{"formula": "Li5ScN2Te", "sg": "P4/mmm", "case": "neutral point defect Sc_i, 36-atom simulation cell", "xc": "DFT-LDA", "density of electronic states g(E) within roughly 0.4 eV on either side of the Fermi level [states/eV per atom]": 0.202}
{"formula": "BaPbGe2O6", "sg": "P4/mmm", "case": "point defect Al_Ge, 25% Al doping", "xc": "PW91", "density of electronic states g(E) within roughly 0.4 eV on either side of the Fermi level [states/eV per atom]": 0.268}
{"formula": "ThIr2Si2", "sg": "P4/nmm", "xc": "DFT (r2SCAN)", "density of electronic states g(E) within roughly 0.4 eV on either side of the Fermi level [states/eV per atom]": 0.462}
{"formula": "NbMo3Se8", "sg": "Pmm2", "case": "neutral point defect Vac_Se (site 3 of 4), 24-atom simulation cell", "xc": "GFN1-xTB (tight binding)", "remark": "doubtful: it relaxed to a cell whose proportions differ from the given one's by over 8%", "density of electronic states g(E) within roughly 0.4 eV on either side of the Fermi level [states/eV per atom]": 0.467}
{"formula": "Si2CGe", "sg": "P3m1", "xc": "r2SCAN+D3(BJ)", "density of electronic states g(E) within roughly 0.4 eV on either side of the Fermi level [states/eV per atom]": 0.154}
{"formula": "AuSb2GaTe5", "sg": "P3m1", "case": "neutral point defect Vac_Ga, 36-atom simulation cell", "xc": "DFT (PBE)", "density of electronic states g(E) within roughly 0.4 eV on either side of the Fermi level [states/eV per atom]": 0.475}
{"formula": "RuCo5Al6", "sg": "P4/mmm", "case": "Mn substituting for Co (site 1 of 3), 1 in 10", "xc": "DFT-LDA", "density of electronic states g(E) within roughly 0.4 eV on either side of the Fermi level [states/eV per atom]": 0.533, "DOS spin polarization near E_F [%]": -20.76, "total spin moment per cell [μ_B]": 1.92, "largest single-site spin moment (m_max) [μ_B]": 1.830}
{"formula": "Nb2CN", "sg": "R-3m", "xc": "DFT (PBEsol)", "density of electronic states g(E) within roughly 0.4 eV on either side of the Fermi level [states/eV per atom]": 0.330}
{"formula": "NiFe", "sg": "Fmmm", "case": "Cu substituting for Ni (next to 7 Fe and 5 Ni), 12.5% Cu", "xc": "DFT (PBEsol)", "density of electronic states g(E) within roughly 0.4 eV on either side of the Fermi level [states/eV per atom]": 0.934, "DOS spin polarization near E_F [%]": -32.66, "total spin moment per cell [μ_B]": 24.24, "largest single-site spin moment (m_max) [μ_B]": 2.584}
{"formula": "NbWSe4", "sg": "P-6m2", "xc": "rev-vdW-DF2", "density of electronic states g(E) within roughly 0.4 eV on either side of the Fermi level [states/eV per atom]": 0.412}
{"formula": "spinel FeCr2S4", "sg": "Fd-3m", "case": "neutral point defect Vac_Fe, 28-atom simulation cell", "xc": "DFT (PBE)", "density of electronic states g(E) within roughly 0.4 eV on either side of the Fermi level [states/eV per atom]": 0.436, "DOS spin polarization near E_F [%]": 84.31, "total spin moment per cell [μ_B]": 10.07, "largest single-site spin moment (m_max) [μ_B]": 3.214}
{"formula": "NaBi3", "sg": "Pm-3m", "xc": "DFT-LDA", "density of electronic states g(E) within roughly 0.4 eV on either side of the Fermi level [states/eV per atom]": 0.558}
{"formula": "A15 Ti3Ir", "xc": "DFT (PBEsol)", "density of electronic states g(E) within roughly 0.4 eV on either side of the Fermi level [states/eV per atom]": 1.334}
{"formula": "MnP-type PdGe(010) slab", "case": "3.6-Å-thick slab", "xc": "DFT (PBE)", "density of electronic states g(E) within roughly 0.4 eV on either side of the Fermi level [states/eV per atom]": 0.508}
{"formula": "MnTe", "sg": "P63/mmc", "case": "neutral point defect C_i, 32-atom simulation cell", "xc": "DFT-LDA", "remark": "not the ground state", "density of electronic states g(E) within roughly 0.4 eV on either side of the Fermi level [states/eV per atom]": 0.832, "DOS spin polarization near E_F [%]": -28.68, "total spin moment per cell [μ_B]": 59.31, "largest single-site spin moment (m_max) [μ_B]": 4.029}
{"formula": "ordered Hf0.6Ti0.4N", "sg": "R-3m", "xc": "DFT (PBE)", "density of electronic states g(E) within roughly 0.4 eV on either side of the Fermi level [states/eV per atom]": 0.363}
{"formula": "Cu2Sb-type MnAlGe", "case": "point defect Co_Mn, 25% Co doping", "xc": "rSCAN", "remark": "doubtful", "density of electronic states g(E) within roughly 0.4 eV on either side of the Fermi level [states/eV per atom]": 0.294, "DOS spin polarization near E_F [%]": -12.36, "total spin moment per cell [μ_B]": 4.83, "largest single-site spin moment (m_max) [μ_B]": 2.370}
{"formula": "LiAg2Ga", "sg": "Fm-3m", "case": "Pd substituting for Ag, 1 in 16", "xc": "DFT-LDA", "density of electronic states g(E) within roughly 0.4 eV on either side of the Fermi level [states/eV per atom]": 0.272}
{"formula": "B1 YSb", "case": "point defect Sn_Sb, 12.5% Sn doping", "xc": "DFT (PBEsol)", "remark": "doubtful", "density of electronic states g(E) within roughly 0.4 eV on either side of the Fermi level [states/eV per atom]": 0.265}
{"formula": "MgPd5P", "sg": "P4/mmm", "xc": "TPSS", "remark": "doubtful", "density of electronic states g(E) within roughly 0.4 eV on either side of the Fermi level [states/eV per atom]": 0.327}
{"formula": "Ta3Nb2VN6", "sg": "P3", "xc": "DFT (PBEsol)", "density of electronic states g(E) within roughly 0.4 eV on either side of the Fermi level [states/eV per atom]": 0.163}
{"formula": "B2 TiCo", "xc": "DFT (PBEsol)", "density of electronic states g(E) within roughly 0.4 eV on either side of the Fermi level [states/eV per atom]": 1.030, "DOS spin polarization near E_F [%]": 21.09, "largest single-site spin moment (m_max) [μ_B]": 0.840}
{"formula": "InGaP2", "sg": "R-3m", "case": "neutral P vacancy, 28-atom cell", "xc": "DFT (r2SCAN)", "density of electronic states g(E) within roughly 0.4 eV on either side of the Fermi level [states/eV per atom]": 0.283}
{"formula": "Pd2PtCo3O6", "sg": "C2/m", "xc": "DFT (PBE)", "density of electronic states g(E) within roughly 0.4 eV on either side of the Fermi level [states/eV per atom]": 0.257}
{"formula": "TiCoSi", "sg": "P31m", "case": "neutral point defect Vac_Co, 27-atom simulation cell", "xc": "DFT (PBEsol)", "density of electronic states g(E) within roughly 0.4 eV on either side of the Fermi level [states/eV per atom]": 0.713}
{"formula": "CuFe5Se6", "sg": "P-3m1", "case": "point defect P_Se (site 3 of 3), 16.7% P doping", "xc": "DFT (PBE)", "density of electronic states g(E) within roughly 0.4 eV on either side of the Fermi level [states/eV per atom]": 0.832, "DOS spin polarization near E_F [%]": -12.44, "total spin moment per cell [μ_B]": 2.614, "largest single-site spin moment (m_max) [μ_B]": 1.232}
{"formula": "NbC", "sg": "P-6m2", "xc": "AM05", "density of electronic states g(E) within roughly 0.4 eV on either side of the Fermi level [states/eV per atom]": 0.757}
{"formula": "cuprostibite (Cu2Sb)", "case": "neutral point defect Vac_Cu (12-fold site), 24-atom simulation cell", "xc": "DFT (r2SCAN)", "density of electronic states g(E) within roughly 0.4 eV on either side of the Fermi level [states/eV per atom]": 0.319}
{"formula": "ZrTi3Si3Ge", "sg": "Pm", "case": "Sb substituting for Si (site 2 of 3), under +2.4% of biaxial strain in the (001) plane (on the ordered crystal's own axes), 16.7% Sb", "xc": "DFT (PBEsol)", "density of electronic states g(E) within roughly 0.4 eV on either side of the Fermi level [states/eV per atom]": 0.527}
{"formula": "Ti3CrN4", "sg": "P4/mmm", "xc": "DFT (r2SCAN)", "density of electronic states g(E) within roughly 0.4 eV on either side of the Fermi level [states/eV per atom]": 0.415, "largest single-site spin moment (m_max) [μ_B]": 2.672}
{"formula": "L12 La3In", "sg": "Pm-3m", "case": "neutral In vacancy, 32-atom cell", "xc": "DFT-LDA", "density of electronic states g(E) within roughly 0.4 eV on either side of the Fermi level [states/eV per atom]": 1.287}
{"formula": "Si4GeC3", "sg": "Cmm2", "case": "-3% biaxial strain in the (110) plane, indexed on the ordered cell", "xc": "DFT (PBE)", "remark": "doubtful", "density of electronic states g(E) within roughly 0.4 eV on either side of the Fermi level [states/eV per atom]": 0.137}